Calculated properties

Task: estimate the ωB97X-D3(BJ) result for gaseous Mn2(CO)10⁺ (doublet, rearranged, cation of: dimanganese decacarbonyl).
Answer: net charge on each Mn atom from Hirshfeld population analysis -0.02 e and integrated spin density on each Mn atom (Hirshfeld partitioning) 0.34